Relaxed structures from a DFT study of Mn substituting for Si at the Σ5 (310)[001] symmetric tilt grain boundary in fluorite NiSi2

They can include metastable forms and reference structures, such as a clean host or a free molecule. Learned potentials proposed many of the starting structures, and made any amorphous part.

A slab (1 Mn, 56 Ni and 111 Si atoms, net moment 4.5 μB), relaxed in r2SCAN with the first 26 atoms held:
168
Lattice="5.3861 8.5162 0 -5.3861 8.5162 0 0 0 37.64" pbc="T T F"
Ni -0.23 6.217 18.13
Ni -0.23 14.733 18.13
Si -4.056 10.479 18.212
Si 1.33 10.479 18.212
Si -1.439 10.577 18.234
Si 3.947 10.577 18.234
Si -1.525 4.531 19.101
Si -1.525 13.046 19.101
Si 1.354 4.805 19.171
Ni -2.628 8.946 19.198
Ni 2.758 8.946 19.198
Si 1.354 13.321 19.171
Ni -4.043 7.02 19.839
Si -1.496 6.996 19.829
Ni 1.343 7.019 19.839
Si 3.89 6.996 19.829
Si 0.082 2.97 19.974
Si 0.082 11.487 19.974
Ni -2.606 5.163 21.07
Ni 2.78 5.162 21.07
Si -3.947 8.991 21.174
Si 1.439 8.991 21.174
Si -1.452 9.127 21.224
Si 3.934 9.127 21.224
Ni 0.034 2.175 22.011
Ni 0.034 10.691 22.011
Si 2.641 12.548 6.407
Si 2.467 4.259 6.463
Si 1.328 2.376 7.234
Si 1.03 11.297 7.426
Si -1.27 11.369 7.454
Si -1.009 3.066 7.563
Si 0.744 4.824 8.033
Ni -0.088 0.978 8.209
Mn -2.793 5.849 8.171
Ni -0.14 9.509 8.229
Si -1.564 7.91 8.948
Si 1.352 7.892 8.897
Si 3.81 7.863 8.944
Si -4.111 7.864 8.984
Ni -2.872 12.047 8.986
Ni 2.581 12.035 9.035
Ni -0.114 6.206 9.713
Si -4.161 10.381 9.837
Si -1.484 10.419 9.817
Si 1.219 10.393 9.804
Si 3.916 10.357 9.789
Ni -0.112 14.751 9.861
Si -1.457 13.022 10.519
Si -1.479 4.514 10.575
Si 1.201 4.487 10.58
Si 1.2 13.01 10.554
Ni -2.816 8.766 10.764
Ni 2.549 8.779 10.78
Si -1.452 7.038 11.423
Si 1.189 7.048 11.413
Si 3.905 7.056 11.449
Ni -0.122 2.772 11.5
Si -4.176 7.054 11.488
Ni -0.133 11.287 11.505
Ni -2.815 5.375 12.336
Ni 2.546 5.368 12.3
Si -4.174 9.61 12.384
Si -1.462 9.621 12.372
Si 1.2 9.623 12.385
Si 3.906 9.632 12.37
Si -1.486 3.662 13.133
Si 1.232 3.659 13.145
Si -1.487 12.192 13.116
Si 1.224 12.187 13.129
Ni -0.143 7.892 13.171
Ni -0.154 16.432 13.19
Si -1.502 6.236 14.032
Si 1.218 6.231 14.005
Si 3.87 6.238 14.01
Ni -2.809 10.498 14.048
Si 1.223 14.759 14.017
Ni 2.565 10.506 14.057
Ni -0.13 4.518 14.8
Ni -0.139 13.051 14.792
Si -4.182 8.797 14.878
Si -1.466 8.788 14.881
Si 1.202 8.794 14.864
Si 3.91 8.799 14.89
Si -1.459 2.853 15.705
Si 1.215 2.855 15.703
Ni -2.861 7.134 15.734
Ni 2.521 7.129 15.723
Si -1.455 11.374 15.698
Si 1.206 11.384 15.701
Si -1.497 5.403 16.483
Si 1.182 5.402 16.519
Ni -0.097 9.666 16.544
Si -1.498 13.922 16.481
Si 1.178 13.919 16.517
Ni -0.097 1.149 16.553
Ni -2.829 12.256 17.334
Ni 2.553 12.258 17.336
Si -1.474 7.996 17.395
Si 3.909 7.991 17.391
Si -4.135 7.938 17.603
Si 1.25 7.938 17.599
Si -4.003 6.657 22.082
Si 1.383 6.657 22.082
Si -1.302 6.674 22.176
Si 4.083 6.674 22.176
Si -1.335 3.992 22.71
Si 1.429 3.997 22.71
Si -1.335 12.507 22.71
Si 1.429 12.513 22.709
Ni -2.645 8.306 23.074
Ni 2.741 8.307 23.073
Ni 0.05 5.702 23.704
Si -4.003 10.02 23.745
Si 1.383 10.02 23.745
Ni 0.05 14.219 23.704
Si -1.296 10.024 23.768
Si 4.09 10.024 23.768
Si -4.013 7.399 24.64
Si 1.373 7.399 24.64
Ni -2.651 11.719 24.56
Ni 2.735 11.719 24.56
Si -1.278 7.412 24.668
Si 4.108 7.412 24.668
Ni 0.055 0.622 25.442
Si 1.383 4.849 25.397
Si -1.29 4.851 25.392
Ni 0.054 9.138 25.442
Si -1.289 13.367 25.392
Si 1.382 13.365 25.397
Si -1.313 2.313 26.279
Si 1.408 2.314 26.279
Ni -2.649 6.515 26.289
Ni 2.737 6.515 26.289
Si -1.313 10.829 26.279
Si 1.408 10.83 26.279
Ni 0.044 3.988 27.086
Si -3.962 8.264 27.103
Si -1.328 8.264 27.103
Si 1.424 8.264 27.102
Si 4.058 8.264 27.103
Ni 0.044 12.504 27.086
Ni -2.642 9.94 27.923
Ni 2.744 9.94 27.923
Si -1.293 5.668 27.982
Si 1.383 5.668 27.982
Si -1.293 14.184 27.982
Si 1.383 14.184 27.982
Ni 0.045 7.409 28.637
Ni 0.045 15.925 28.637
Si -1.333 3.154 28.884
Si 1.426 3.151 28.878
Si -1.333 11.67 28.883
Si 1.426 11.668 28.877
Ni -2.649 4.889 29.619
Ni 2.737 4.889 29.618
Si -3.996 9.031 29.714
Si -1.296 9.033 29.72
Si 1.39 9.031 29.713
Si 4.09 9.033 29.72
Ni 0.049 2.18 30.315
Ni 0.049 10.696 30.315
Si -1.156 6.486 30.467
Si 1.248 6.484 30.468
Si -1.157 15.002 30.467
Si 1.246 15 30.468
Ni -2.648 7.995 31.139
Ni 2.738 7.996 31.139

A slab (56 Ni and 112 Si atoms), relaxed in r2SCAN with the first 26 atoms held:
168
Lattice="5.3861 8.5162 0 -5.3861 8.5162 0 0 0 37.64" pbc="T T F"
Ni -0.23 6.217 18.13
Ni -0.23 14.733 18.13
Si -4.056 10.479 18.212
Si 1.33 10.479 18.212
Si -1.439 10.577 18.234
Si 3.947 10.577 18.234
Si -1.525 4.531 19.101
Si -1.525 13.046 19.101
Si 1.354 4.805 19.171
Ni -2.628 8.946 19.198
Ni 2.758 8.946 19.198
Si 1.354 13.321 19.171
Ni -4.043 7.02 19.839
Si -1.496 6.996 19.829
Ni 1.343 7.019 19.839
Si 3.89 6.996 19.829
Si 0.082 2.97 19.974
Si 0.082 11.487 19.974
Ni -2.606 5.163 21.07
Ni 2.78 5.162 21.07
Si -3.947 8.991 21.174
Si 1.439 8.991 21.174
Si -1.452 9.127 21.224
Si 3.934 9.127 21.224
Ni 0.034 2.175 22.011
Ni 0.034 10.691 22.011
Si 2.472 4.249 6.444
Si -2.733 4.327 6.493
Si 1.244 2.427 7.205
Si -1.189 11.532 7.508
Si 1.04 11.459 7.454
Si -0.974 3.266 7.619
Si 0.836 4.907 8.065
Si -2.874 6.05 8.133
Ni -0.172 1.061 8.207
Ni -0.079 9.569 8.191
Si -4.289 7.824 8.918
Si -1.403 7.827 8.871
Si 1.347 7.927 8.898
Si 3.789 7.902 8.933
Ni -2.875 12.034 8.969
Ni 2.593 12.342 9.04
Ni 0.045 6.216 9.807
Si -4.166 10.382 9.804
Si -1.478 10.396 9.765
Si 1.245 10.523 9.768
Si 3.883 10.498 9.781
Ni -0.249 14.758 9.915
Si -1.504 12.991 10.547
Si 1.255 4.457 10.614
Si -1.391 4.561 10.636
Ni -2.819 8.695 10.623
Si 1.135 13.059 10.614
Ni 2.549 8.897 10.759
Si -1.435 7.028 11.395
Ni -0.091 2.768 11.514
Si -4.184 7.033 11.457
Si 1.254 7.122 11.461
Si 3.844 7.128 11.476
Ni -0.158 11.284 11.502
Ni -2.808 5.376 12.347
Ni 2.552 5.39 12.336
Si -4.147 9.577 12.32
Si -1.488 9.591 12.304
Si 1.18 9.64 12.388
Si 3.927 9.653 12.376
Si -1.474 3.66 13.142
Si -1.486 12.198 13.126
Si 1.216 12.185 13.133
Si 1.237 3.672 13.162
Ni -0.161 7.896 13.163
Ni -0.141 16.431 13.174
Si -1.502 6.238 14.039
Si 1.203 6.235 14.015
Si 3.887 6.241 14.022
Ni -2.808 10.484 14.007
Si 1.224 14.76 14.018
Ni 2.565 10.504 14.053
Ni -0.135 4.518 14.816
Ni -0.13 13.047 14.801
Si -4.179 8.799 14.866
Si -1.469 8.79 14.874
Si 1.195 8.799 14.86
Si 3.919 8.8 14.882
Si 1.218 2.847 15.69
Si -1.462 2.851 15.712
Ni -2.862 7.137 15.736
Ni 2.52 7.135 15.715
Si -1.456 11.365 15.683
Si 1.21 11.379 15.707
Ni -0.095 1.146 16.548
Si -1.501 5.404 16.489
Si 1.183 5.402 16.522
Ni -0.099 9.664 16.544
Si -1.497 13.922 16.481
Si 1.18 13.92 16.523
Ni -2.827 12.25 17.324
Ni 2.552 12.257 17.342
Si -1.474 7.997 17.395
Si 3.909 7.991 17.389
Si -4.135 7.939 17.604
Si 1.25 7.937 17.599
Si -4.003 6.657 22.083
Si 1.382 6.656 22.082
Si -1.303 6.676 22.177
Si 4.084 6.674 22.176
Si -1.336 3.992 22.71
Si 1.429 3.997 22.71
Si -1.335 12.508 22.71
Si 1.429 12.513 22.709
Ni -2.646 8.307 23.074
Ni 2.74 8.306 23.073
Ni 0.05 5.703 23.704
Si -4.004 10.021 23.746
Si 1.383 10.02 23.745
Ni 0.05 14.219 23.704
Si -1.296 10.025 23.768
Si 4.09 10.025 23.768
Si -4.014 7.4 24.641
Si 1.372 7.399 24.641
Ni -2.651 11.72 24.56
Ni 2.734 11.719 24.56
Si -1.279 7.413 24.668
Si 4.107 7.413 24.668
Ni 0.053 0.623 25.442
Si 1.382 4.85 25.398
Si -1.29 4.851 25.392
Ni 0.054 9.139 25.442
Si -1.29 13.368 25.393
Si 1.382 13.366 25.398
Si -1.314 2.314 26.279
Si 1.407 2.314 26.28
Ni -2.65 6.516 26.29
Ni 2.737 6.516 26.29
Si -1.314 10.83 26.28
Si 1.407 10.831 26.279
Ni 0.044 3.988 27.087
Si -3.963 8.264 27.103
Si -1.329 8.265 27.103
Si 1.423 8.265 27.103
Si 4.057 8.265 27.104
Ni 0.044 12.505 27.087
Ni -2.643 9.94 27.924
Ni 2.743 9.941 27.924
Si -1.294 5.669 27.983
Si 1.382 5.668 27.982
Si -1.294 14.185 27.983
Si 1.382 14.184 27.983
Ni 0.044 7.409 28.638
Ni 0.044 15.925 28.638
Si -1.334 3.155 28.884
Si 1.425 3.152 28.878
Si -1.334 11.671 28.884
Si 1.425 11.668 28.878
Ni -2.65 4.889 29.619
Ni 2.737 4.889 29.619
Si -3.997 9.032 29.714
Si -1.296 9.033 29.721
Si 1.389 9.032 29.714
Si 4.09 9.034 29.72
Ni 0.048 2.181 30.316
Ni 0.048 10.697 30.316
Si -1.157 6.487 30.468
Si 1.247 6.485 30.469
Si -1.157 15.003 30.468
Si 1.246 15.001 30.469
Ni -2.649 7.995 31.139
Ni 2.737 7.996 31.139

A slab (1 Mn, 56 Ni and 111 Si atoms, net moment 4.2 μB), relaxed in r2SCAN with the first 26 atoms held:
168
Lattice="5.3861 8.5162 0 -5.3861 8.5162 0 0 0 37.64" pbc="T T F"
Ni -0.23 6.217 18.13
Ni -0.23 14.733 18.13
Si -4.056 10.479 18.212
Si 1.33 10.479 18.212
Si -1.439 10.577 18.234
Si 3.947 10.577 18.234
Si -1.525 4.531 19.101
Si -1.525 13.046 19.101
Si 1.354 4.805 19.171
Ni -2.628 8.946 19.198
Ni 2.758 8.946 19.198
Si 1.354 13.321 19.171
Ni -4.043 7.02 19.839
Si -1.496 6.996 19.829
Ni 1.343 7.019 19.839
Si 3.89 6.996 19.829
Si 0.082 2.97 19.974
Si 0.082 11.487 19.974
Ni -2.606 5.163 21.07
Ni 2.78 5.162 21.07
Si -3.947 8.991 21.174
Si 1.439 8.991 21.174
Si -1.452 9.127 21.224
Si 3.934 9.127 21.224
Ni 0.034 2.175 22.011
Ni 0.034 10.691 22.011
Si 2.651 12.655 6.545
Si 2.362 4.372 6.581
Si 1.328 2.437 7.287
Si 0.878 11.446 7.431
Si -0.966 3.106 7.652
Mn -0.965 13.186 7.864
Si 0.655 4.877 8.037
Ni -0.062 0.964 8.216
Ni -0.1 9.575 8.237
Si 1.413 13.892 8.164
Si -3.988 7.834 8.831
Si 3.824 7.841 8.88
Si -1.528 7.922 8.926
Si 1.357 7.915 8.883
Ni -2.913 12.055 9.009
Ni 2.603 12.113 9.061
Ni -0.073 6.249 9.749
Si -1.516 10.408 9.764
Si 1.245 10.426 9.79
Si 3.939 10.375 9.796
Ni -0.107 14.699 9.791
Si -4.169 10.395 9.864
Si -1.49 12.991 10.53
Si 1.19 4.492 10.6
Si -1.444 4.552 10.61
Si 1.226 13.003 10.638
Ni -2.857 8.731 10.76
Ni 2.577 8.787 10.757
Si -1.452 7.042 11.412
Si 1.215 7.068 11.429
Si 3.93 7.06 11.419
Ni -0.135 2.797 11.539
Si -4.201 7.039 11.473
Ni -0.129 11.291 11.496
Ni 2.576 5.374 12.299
Si -1.477 9.62 12.332
Ni -2.821 5.381 12.357
Si -4.184 9.613 12.373
Si 1.212 9.622 12.363
Si 3.907 9.638 12.372
Si 1.24 3.677 13.148
Si -1.48 12.183 13.125
Si -1.492 3.672 13.156
Ni -0.141 7.91 13.161
Si 1.22 12.18 13.152
Ni -0.161 16.435 13.188
Si -1.499 6.25 14.028
Si 1.223 6.242 13.994
Si 3.877 6.243 14.012
Ni -2.809 10.5 14.037
Si 1.217 14.769 14.019
Ni 2.559 10.504 14.059
Ni -0.123 4.537 14.805
Ni -0.138 13.055 14.801
Si -4.181 8.801 14.868
Si -1.465 8.795 14.871
Si 1.199 8.797 14.863
Si 3.906 8.799 14.888
Si -1.455 2.859 15.699
Si 1.216 2.86 15.698
Ni -2.86 7.14 15.733
Ni 2.518 7.131 15.722
Si -1.456 11.372 15.697
Si 1.203 11.382 15.707
Ni -0.096 1.152 16.547
Si -1.498 5.409 16.483
Si 1.185 5.405 16.523
Ni -0.099 9.666 16.547
Si -1.503 13.924 16.483
Si 1.183 13.924 16.519
Ni -2.829 12.253 17.335
Ni 2.556 12.258 17.334
Si -1.474 7.996 17.393
Si 3.911 7.994 17.388
Si -4.135 7.941 17.602
Si 1.248 7.938 17.598
Si -4.003 6.657 22.082
Si 1.383 6.656 22.082
Si -1.303 6.675 22.176
Si 4.084 6.674 22.176
Si -1.335 3.991 22.71
Si 1.429 3.997 22.71
Si -1.335 12.507 22.71
Si 1.429 12.513 22.71
Ni -2.646 8.307 23.074
Ni 2.741 8.306 23.074
Ni 0.05 5.703 23.704
Si -4.003 10.02 23.746
Si 1.383 10.02 23.746
Ni 0.05 14.218 23.704
Si -1.296 10.024 23.768
Si 4.09 10.024 23.768
Si -4.014 7.399 24.641
Si 1.372 7.399 24.64
Ni -2.651 11.719 24.561
Ni 2.735 11.719 24.56
Si -1.279 7.413 24.668
Si 4.108 7.412 24.668
Ni 0.054 0.622 25.443
Si 1.382 4.849 25.398
Si -1.29 4.851 25.392
Ni 0.054 9.139 25.443
Si -1.29 13.367 25.393
Si 1.382 13.365 25.398
Si -1.313 2.313 26.28
Si 1.408 2.314 26.28
Ni -2.649 6.515 26.29
Ni 2.737 6.515 26.29
Si -1.314 10.829 26.28
Si 1.408 10.83 26.28
Ni 0.044 3.988 27.087
Si -3.963 8.264 27.103
Si -1.329 8.264 27.104
Si 1.423 8.264 27.103
Si 4.057 8.264 27.104
Ni 0.044 12.504 27.087
Ni -2.643 9.94 27.924
Ni 2.743 9.94 27.924
Si -1.293 5.668 27.983
Si 1.383 5.668 27.982
Si -1.293 14.184 27.983
Si 1.383 14.184 27.983
Ni 0.044 7.409 28.638
Ni 0.044 15.925 28.638
Si -1.333 3.154 28.884
Si 1.426 3.151 28.878
Si -1.333 11.67 28.884
Si 1.426 11.668 28.878
Ni -2.649 4.888 29.619
Ni 2.737 4.889 29.619
Si -3.997 9.031 29.715
Si -1.296 9.033 29.721
Si 1.389 9.032 29.714
Si 4.09 9.033 29.721
Ni 0.049 2.18 30.316
Ni 0.048 10.696 30.316
Si -1.157 6.486 30.468
Si 1.247 6.484 30.469
Si -1.157 15.002 30.468
Si 1.246 15 30.469
Ni -2.649 7.995 31.14
Ni 2.737 7.995 31.14

A slab (1 Mn, 56 Ni and 111 Si atoms, net moment 4.7 μB), relaxed in r2SCAN with the first 26 atoms held:
168
Lattice="5.3861 8.5162 0 -5.3861 8.5162 0 0 0 37.64" pbc="T T F"
Ni -0.23 6.217 18.13
Ni -0.23 14.733 18.13
Si -4.056 10.479 18.212
Si 1.33 10.479 18.212
Si -1.439 10.577 18.234
Si 3.947 10.577 18.234
Si -1.525 4.531 19.101
Si -1.525 13.046 19.101
Si 1.354 4.805 19.171
Ni -2.628 8.946 19.198
Ni 2.758 8.946 19.198
Si 1.354 13.321 19.171
Ni -4.043 7.02 19.839
Si -1.496 6.996 19.829
Ni 1.343 7.019 19.839
Si 3.89 6.996 19.829
Si 0.082 2.97 19.974
Si 0.082 11.487 19.974
Ni -2.606 5.163 21.07
Ni 2.78 5.162 21.07
Si -3.947 8.991 21.174
Si 1.439 8.991 21.174
Si -1.452 9.127 21.224
Si 3.934 9.127 21.224
Ni 0.034 2.175 22.011
Ni 0.034 10.691 22.011
Si 2.555 4.208 6.507
Si 2.556 12.725 6.508
Si 1.261 2.43 7.277
Si 1.261 10.947 7.277
Si -0.973 3.218 7.649
Si -0.973 11.737 7.651
Si 0.851 4.912 8.059
Si 0.852 13.43 8.06
Ni -0.113 0.994 8.221
Ni -0.113 9.511 8.221
Si -4.031 7.878 8.911
Si -1.597 7.871 8.908
Si 1.354 7.878 8.911
Si 3.789 7.871 8.908
Ni -2.832 12.038 9.003
Ni 2.555 12.038 9.003
Ni -0.073 6.219 9.738
Ni -0.074 14.735 9.738
Si -4.155 10.373 9.834
Si -1.476 10.365 9.805
Si 1.231 10.374 9.834
Si 3.91 10.365 9.805
Si -1.465 4.525 10.548
Si -1.466 13.041 10.548
Si 1.226 4.482 10.594
Si 1.226 12.998 10.594
Ni -2.822 8.768 10.792
Ni 2.564 8.768 10.792
Si -1.447 7.042 11.4
Si 3.939 7.043 11.4
Si -4.186 7.05 11.441
Si 1.2 7.05 11.441
Ni -0.12 2.786 11.505
Ni -0.12 11.303 11.505
Ni -2.818 5.379 12.316
Ni 2.567 5.379 12.316
Si -4.179 9.617 12.386
Si -1.466 9.633 12.374
Si 1.207 9.617 12.386
Si 3.92 9.634 12.374
Si -1.483 3.672 13.128
Si 1.235 3.669 13.149
Si -1.483 12.188 13.128
Si 1.235 12.185 13.149
Ni -0.15 7.903 13.173
Ni -0.15 16.42 13.173
Si -1.508 6.242 14.02
Si 1.223 6.241 14.003
Si 3.878 6.242 14.02
Si 1.222 14.757 14.003
Ni -2.815 10.506 14.057
Ni 2.571 10.507 14.057
Ni -0.132 4.534 14.799
Ni -0.132 13.049 14.799
Si -4.182 8.796 14.866
Si -1.473 8.793 14.88
Si 1.204 8.796 14.866
Si 3.913 8.793 14.881
Si -1.454 2.858 15.702
Si 1.209 2.863 15.706
Ni -2.866 7.132 15.728
Ni 2.521 7.132 15.728
Si -1.454 11.374 15.701
Si 1.209 11.379 15.706
Ni -0.098 1.148 16.544
Si -1.499 5.408 16.482
Si 1.181 5.405 16.519
Ni -0.098 9.664 16.544
Si -1.499 13.924 16.482
Si 1.181 13.921 16.519
Ni -2.83 12.258 17.335
Ni 2.556 12.258 17.336
Si -1.475 7.993 17.391
Si 3.911 7.993 17.391
Si -4.136 7.939 17.6
Si 1.25 7.938 17.601
Si -4.004 6.655 22.087
Si 1.386 6.658 22.082
Si -1.304 6.675 22.177
Si 4.088 6.672 22.182
Si -1.331 3.992 22.704
Si 1.428 3.996 22.705
Si -1.333 12.512 22.706
Si 1.432 12.517 22.708
Ni -2.648 8.306 23.074
Ni 2.746 8.306 23.073
Ni 0.052 5.703 23.699
Si -4.005 10.019 23.746
Si 1.386 10.02 23.742
Ni 0.052 14.22 23.725
Si -1.294 10.022 23.766
Si 4.096 10.023 23.77
Ni -2.655 11.729 24.546
Ni 2.746 11.729 24.547
Si 1.381 7.393 24.636
Si -4.009 7.408 24.655
Si -1.282 7.407 24.663
Si 4.107 7.421 24.682
Si -1.29 4.872 25.395
Si 1.39 4.87 25.399
Ni 0.057 9.122 25.431
Si -1.296 13.366 25.408
Si 1.394 13.364 25.412
Ni 0.057 0.628 25.455
Si -1.317 10.824 26.25
Si -1.287 2.347 26.265
Si 1.389 2.347 26.266
Ni -2.641 6.532 26.314
Ni 2.736 6.533 26.315
Si 1.419 10.824 26.254
Ni 0.049 4.047 27.067
Si -3.986 8.264 27.134
Si -1.301 8.274 27.109
Si 1.405 8.276 27.108
Si 4.089 8.266 27.136
Ni 0.047 12.458 27.084
Ni -2.668 9.983 27.878
Ni 2.778 9.984 27.881
Si -1.302 5.723 28.048
Si -1.29 14.132 27.973
Si 1.387 14.132 27.969
Si 1.403 5.724 28.052
Ni 0.048 7.45 28.745
Ni 0.049 15.837 28.671
Si -1.291 3.176 28.88
Si 1.394 3.171 28.877
Si -1.299 11.658 28.931
Si 1.402 11.658 28.927
Ni -2.651 4.849 29.621
Ni 2.749 4.844 29.625
Si -1.424 9.122 29.574
Si 1.528 9.116 29.572
Si -3.854 8.823 29.787
Si 3.953 8.822 29.799
Ni 0.051 1.967 30.183
Mn 0.047 5.399 30.413
Ni -1.96 7.137 30.413
Ni 2.054 7.129 30.414
Ni 0.054 10.524 30.365
Si -1.168 14.897 30.48
Si 1.266 14.894 30.479
Si 0.05 8.092 31.229

A slab (56 Ni and 112 Si atoms), relaxed in r2SCAN with the first 26 atoms held:
168
Lattice="5.3861 8.5162 0 -5.3861 8.5162 0 0 0 37.64" pbc="T T F"
Ni -0.23 6.217 18.13
Ni -0.23 14.733 18.13
Si -4.056 10.479 18.212
Si 1.33 10.479 18.212
Si -1.439 10.577 18.234
Si 3.947 10.577 18.234
Si -1.525 4.531 19.101
Si -1.525 13.046 19.101
Si 1.354 4.805 19.171
Ni -2.628 8.946 19.198
Ni 2.758 8.946 19.198
Si 1.354 13.321 19.171
Ni -4.043 7.02 19.839
Si -1.496 6.996 19.829
Ni 1.343 7.019 19.839
Si 3.89 6.996 19.829
Si 0.082 2.97 19.974
Si 0.082 11.487 19.974
Ni -2.606 5.163 21.07
Ni 2.78 5.162 21.07
Si -3.947 8.991 21.174
Si 1.439 8.991 21.174
Si -1.452 9.127 21.224
Si 3.934 9.127 21.224
Ni 0.034 2.175 22.011
Ni 0.034 10.691 22.011
Si 2.554 4.209 6.507
Si 2.554 12.726 6.507
Si 1.259 2.431 7.277
Si 1.259 10.948 7.277
Si -0.975 3.219 7.65
Si -0.975 11.736 7.65
Si 0.85 4.913 8.06
Si 0.85 13.43 8.06
Ni -0.114 0.995 8.221
Ni -0.114 9.511 8.221
Si -4.032 7.879 8.911
Si -1.598 7.871 8.908
Si 1.353 7.879 8.911
Si 3.788 7.871 8.908
Ni -2.833 12.039 9.004
Ni 2.553 12.039 9.004
Ni -0.074 6.219 9.739
Ni -0.075 14.735 9.739
Si -4.156 10.374 9.834
Si -1.477 10.366 9.805
Si 1.23 10.374 9.834
Si 3.909 10.366 9.805
Si -1.466 4.525 10.548
Si -1.467 13.041 10.548
Si 1.225 4.483 10.594
Si 1.225 12.999 10.594
Ni -2.823 8.769 10.792
Ni 2.563 8.769 10.792
Si -1.448 7.043 11.4
Si 3.938 7.043 11.4
Si -4.187 7.051 11.441
Si 1.199 7.051 11.441
Ni -0.121 2.787 11.505
Ni -0.121 11.303 11.505
Ni -2.819 5.379 12.316
Ni 2.567 5.379 12.317
Si -4.18 9.617 12.386
Si -1.467 9.634 12.374
Si 1.206 9.617 12.386
Si 3.919 9.634 12.374
Si -1.484 3.672 13.128
Si 1.234 3.669 13.149
Si -1.484 12.188 13.128
Si 1.234 12.185 13.149
Ni -0.151 7.904 13.173
Ni -0.151 16.42 13.173
Si -1.509 6.242 14.02
Si 1.222 6.242 14.004
Si 3.878 6.242 14.02
Si 1.222 14.758 14.003
Ni -2.815 10.507 14.057
Ni 2.571 10.507 14.057
Ni -0.133 4.533 14.8
Ni -0.133 13.05 14.799
Si -4.182 8.796 14.866
Si -1.473 8.793 14.881
Si 1.204 8.796 14.866
Si 3.913 8.793 14.881
Si -1.455 2.858 15.702
Si 1.209 2.863 15.707
Ni -2.866 7.132 15.728
Ni 2.521 7.133 15.728
Si -1.455 11.375 15.701
Si 1.209 11.38 15.706
Ni -0.098 1.148 16.544
Si -1.499 5.408 16.482
Si 1.181 5.405 16.518
Ni -0.098 9.664 16.544
Si -1.499 13.924 16.482
Si 1.181 13.921 16.519
Ni -2.83 12.258 17.336
Ni 2.555 12.258 17.336
Si -1.476 7.993 17.391
Si 3.911 7.993 17.391
Si -4.136 7.939 17.601
Si 1.25 7.939 17.601
Si -4.001 6.655 22.086
Si 1.388 6.66 22.081
Si -1.3 6.672 22.175
Si 4.09 6.673 22.181
Si -1.337 3.996 22.712
Si 1.428 3.992 22.704
Si -1.328 12.512 22.711
Si 1.431 12.517 22.703
Ni -2.642 8.301 23.072
Ni 2.746 8.307 23.075
Ni 0.056 5.703 23.699
Si -4 10.016 23.736
Si 1.383 10.022 23.744
Ni 0.062 14.221 23.723
Si -1.291 10.016 23.768
Si 4.088 10.031 23.767
Ni -2.654 11.715 24.549
Si 1.384 7.392 24.634
Ni 2.728 11.736 24.557
Si -3.997 7.405 24.659
Si -1.28 7.404 24.67
Si 4.118 7.418 24.673
Ni 0.061 0.633 25.435
Si -1.294 4.875 25.395
Si 1.399 4.867 25.383
Ni 0.057 9.121 25.436
Si -1.297 13.361 25.393
Si 1.386 13.374 25.434
Si 1.388 2.339 26.269
Si -1.275 2.362 26.253
Ni -2.622 6.533 26.332
Ni 2.759 6.523 26.302
Si -1.322 10.813 26.262
Si 1.396 10.839 26.262
Ni 0.058 4.053 27.062
Si -3.973 8.277 27.111
Si -1.295 8.283 27.132
Si 1.438 8.276 27.083
Si 4.106 8.261 27.116
Ni -0.001 12.476 27.101
Ni 2.796 9.98 27.841
Ni -2.67 9.982 27.901
Si 1.385 5.695 27.972
Si 1.367 14.145 27.962
Si -1.313 14.159 28.019
Si -1.286 5.719 28.124
Ni 0.14 7.471 28.729
Ni 0.079 15.873 28.657
Si -1.314 3.169 28.839
Si 1.392 3.196 28.88
Si 1.347 11.616 28.895
Si -1.378 11.701 28.968
Si 1.563 9.154 29.526
Ni -2.739 4.783 29.582
Si -1.521 8.958 29.646
Ni 2.646 4.986 29.723
Si -3.939 8.916 29.827
Si 3.998 8.882 29.783
Ni 0.021 2.044 30.203
Ni -0.03 10.46 30.311
Ni -1.535 6.757 30.373
Si -3.975 6.492 30.462
Si -1.052 14.948 30.488
Si 0.595 5.921 30.579
Ni 2.299 7.398 30.68
Si 0.13 8.253 31.305
